First-principles data

BiTe (P-3m1), (0001) surface | r2SCAN+rVV10 | work function φ 4.63 eV
GeSnY(151) slab (Cmcm, No. 63) | r2SCAN | work function φ 3.60 eV
Dy2Ge2In(301) slab (P4/mbm, No. 127) | r2SCAN | work function φ 3.84 eV
C4Nb5Zr(11-2) slab (C2/m, No. 12) | r2SCAN | work function φ 3.80 eV
Ni5B2 (C2/c), (311) surface, no spin | r2SCAN | work function φ 5.04 eV
Bi2FeO6 (P42/mnm), (001) surface | r2SCAN | work function φ 6.27 eV
Pt2AlTe6 (P-31m), (0001) surface | r2SCAN+D4 | work function φ 5.03 eV
BCoDy(001) slab (P4/nmm, No. 129), spin-restricted | r2SCAN+rVV10 | work function φ 3.43 eV
CoNi(001) slab (Pmma, No. 51) | r2SCAN | work function φ 4.82 eV
BaPd3Zn2(10-11) slab (P6/mmm, No. 191) | r2SCAN | work function φ 3.63 eV
OZr4(10-10) slab (R-3, No. 148) | r2SCAN+rVV10 | work function φ 3.15 eV
PrNi2Si2 (I4/mmm), (112) surface, no spin | r2SCAN | work function φ 3.99 eV
Au5InK3(141) slab (Imma, No. 74) | r2SCAN | work function φ 3.05 eV
LuFe4Ge2 (Pnnm), (130) surface | r2SCAN | work function φ 4.22 eV
CsCl-type MgPd(211) slab | r2SCAN | work function φ 3.90 eV
Ca2InN(011) slab (Cmcm, No. 63) | LDA | work function φ 3.14 eV